compound & symmetry & system & method & remark & result \\
\hline
amorphous multicomponent oxide with In, Ga and Zn cations in a mole ratio of 3:1:2 & - & O atom (neighbours Ga at 1.83 Å (which has 4 O), Zn at 1.98 Å (4 O), In at 2.16 Å (5 O), In at 2.57 Å (5 O); 3.87 Å from the defect) at an O vacancy (charge +2; the missing O was bonded to 3 In and 1 Zn; nearest metals Zn at 1.9 Å, In at 2.3 Å, In at 2.4 Å, In at 2.6 Å and In at 3.4 Å) & LAK ΔSCF on r2SCAN geometries & not checked against measurements; a learned potential made the glass; includes a lasting rearrangement of the glass; without the cell's charged background, about 0.2 eV higher per unit of positive charge & core-level O 1s binding-energy shift (relative to its element's mean in the defect-free film) 0.46 eV \\
GeO$_2$ on (111) germanium & - & O atom (bonded to 2 Ge at 1.74 to 1.75 Å with an angle of 129°; 4.6 Å into the amorphous GeO2 from the interface) in a stack & r2SCAN ΔSCF on HSE06 geometries & atoms' shifts narrowly missed their lab check; one small model of the interface & core-level O 1s binding-energy shift (relative to the mean line inside the amorphous GeO2) -0.01 eV \\
amorphous multicomponent oxide with In, Ga and Zn cations in a mole ratio of 4:2:3 & - & O atom (neighbours Ga at 1.85 Å (which has 4 O), Ga at 1.86 Å (4 O), In at 2.19 Å (6 O)), defect-free quenched configuration #5 & HSE06 ΔSCF on r2SCAN geometries & not checked against measurements; a learned potential made the glass & core-level O 1s binding-energy shift (relative to its element's mean in the defect-free film) 0.09 eV \\
amorphous phase of InGaZnO$_4$ (3 K/ps quench) & - & O atom (neighbours Ga at 1.94 Å (which has 5 O), Zn at 2.01 Å (4 O), In at 2.06 Å (4 O); 2.79 Å from the defect) at an O vacancy (charge 0; the missing O was bonded to 1 Ga and 2 Zn; nearest metals Ga at 1.4 Å, Zn at 1.8 Å, Zn at 1.9 Å, Ga at 2.9 Å and Ga at 3.0 Å) & LAK ΔSCF on r2SCAN geometries & not checked against measurements; a learned potential made the glass & core-level O 1s binding-energy shift (relative to its element's mean in the defect-free film) -0.81 eV \\
α-quartz SiO2 & P3221 & Ag on Si's site, charge -1, atom: O with 1 Si at 1.60 Å and 1 Ag at 1.97 Å, 2.0 Å from the defect & HSE06 ΔSCF on r2SCAN geometries & such values missed their lab check & core-level O 1s binding-energy shift (relative to the perfect crystal) -2.88 eV \\
a-SiO$_2$/(-201) β-Ga$_2$O$_3$ heterostructure & - & O atom (bonded to 3 Ga at 1.85 to 1.95 Å; 6.0 Å into the β-Ga2O3 from the interface) in a stack & r2SCAN ΔSCF on HSE06 geometries & atoms' shifts narrowly missed their lab check; one small model of the interface & core-level O 1s binding-energy shift (relative to the mean line inside the β-Ga2O3) -0.25 eV \\
clean (111) surface of iridium & - & O atom (in CO; bonded to C; one of 2 alike) of reacted Cr(CO)6 (split into C4CrO4 (on Ir) and 2 × CO (on Ir)), surface concentration Γ = 0.98 nm⁻² & r2SCAN ΔSCF on r2SCAN+rVV10 geometries & not checked against measurements; other products may be lower & core-level O 1s binding-energy shift (relative to O bonded to C in gaseous Cr(CO)6, after adding the adsorbate-free surface's work function) -2.29 eV; initial-state part of the O 1s shift (relative to O bonded to C in gaseous Cr(CO)6, after adding the adsorbate-free surface's work function) -0.07 eV; final-state (screening) part of the O 1s shift (relative to O bonded to C in gaseous Cr(CO)6, after adding the adsorbate-free surface's work function) -2.22 eV \\
model structure 2 for the SiO$_2$-on-Si(001) system & - & O atom (bonded to 2 Si at 1.66 to 1.69 Å with an angle of 137°; 1.7 Å from the defect's centre; 1.3 Å into the Si from the interface) at a Si dangling bond (backed by two O and one Si) (charge +1; at the interface) in a stack & r2SCAN ΔSCF on HSE06 geometries & atoms' shifts narrowly missed their lab check; one small model of the interface; the defect has rebonded away from its first site & core-level O 1s binding-energy shift (relative to the same atom without the defect) 0.56 eV \\
bare AlN (10-10) substrate & - & O atom (in C5H7O2; bonded to C, and to Al of the surface; O-C 1.41 Å, O-surface Al 1.76 Å) of reacted acetylacetone (enol) (split into C5H7O2 (on Al and N) and H (on N)), surface concentration Γ = 1.08 nm⁻² & PBEsol ΔSCF on r2SCAN+rVV10 geometries & not checked against measurements; other products may be lower & core-level O 1s binding-energy shift (relative to O bonded to C in gaseous Hacac) -1.81 eV \\
amorphous indium zinc oxide with an atomic In:Zn ratio of 1:5 & - & O atom (of a hydroxyl; neighbours Zn at 2.04 Å (which has 5 O), In at 2.14 Å (5 O), Zn at 2.14 Å (4 O); H at 1.017 Å; 1.02 Å from the defect) at interstitial H (charge -1; as a hydroxyl; nearest metals Zn at 2.3 Å, Zn at 2.3 Å, In at 2.5 Å, Zn at 2.6 Å and Zn at 2.6 Å) & HSE06 ΔSCF on r2SCAN geometries & a learned potential made the glass; it may ionize in a larger cell; metals trap two of the electrons, and in HSE06 such forms are almost never as stable as charge +1; includes a lasting rearrangement of the glass; without the cell's charged background, about 0.2 eV higher per unit of positive charge & core-level O 1s binding-energy shift (relative to its element's mean in the defect-free film) 1.21 eV \\
amorphous In-Ga-Zn oxide (In:Ga:Zn = 1:2:1) & - & O atom (neighbours Zn at 1.96 Å (which has 4 O), In at 2.10 Å (5 O), Ga at 2.14 Å (5 O), In at 2.16 Å (6 O)), defect-free, quenched sample 2 & r2SCAN ΔSCF & not checked against measurements; a learned potential made the glass & core-level O 1s binding-energy shift (relative to its element's mean in the defect-free film) -0.10 eV \\
periclase (MgO) & - & (V$_{Mg}$ + V$_{O}$) complex, charge 0, atom: O with 5 Mg at 1.98 to 2.04 Å, 2.2 Å from the defect & PBEsol ΔSCF on r2SCAN geometries & such values missed their lab check & core-level O 1s binding-energy shift (relative to the perfect crystal) -0.82 eV \\